Calculated properties

crystal, space group, method, result
La4Y2O9, P-3m1, r2SCAN, m_e* 1.17 mₑ
tetragonal Mg2Os2P, P4/mbm, PET-OMat-S (machine-learned potential), elastic stiffness constant C44 36.76 GPa; Poisson's ratio (Hill) 0.345; aggregate compressional wave velocity V_P 4.755 km s⁻¹; shear sound speed (polycrystalline) 2.312 km s⁻¹; Debye temperature from elastic wave velocities 304.4 K
cubic Na2LiRhH6, Fm-3m, LDA, cell volume per atom 8.9 A^3/atom
tetragonal Ti2Ru3Al, P4/mmm, MS2, computed band gap 0.00 eV
monoclinic BaSrAu4Ag2Zn4, C2/m, r2SCAN, unit-cell edge length a 16.55 angstrom; lattice parameter b 4.514 angstrom; length of lattice vector c 7.793 angstrom; ρ_calc 9.631 g/cm3; average nearest-neighbor distance 2.772 angstrom; conventional-cell β 118.0 deg
cubic Ni8N, Fm-3m, HSE06, computed band gap 0.00 eV
SrCaCl2, R-3m, r2SCAN, lowest Γ-point phonon frequency excluding acoustic modes (imaginary reported as negative) 67.81 cm^-1
monoclinic K2GaScO4, P2/m, r2SCAN+D3(BJ), E_form -2.49 eV per atom